| formula | space group | method | result |
|---|---|---|---|
| tetragonal HgCuAgGeTe₄ | #82 | r2SCAN+rVV10 | bulk modulus 51 GPa |
| cubic NbZr₂₆P₂₇ | #225 | r²SCAN | density 5.50 g/cm³; energy above competing phases 60 meV/atom; cohesive energy 6.03 eV/atom; states at Fermi level 0.41 per eV per atom |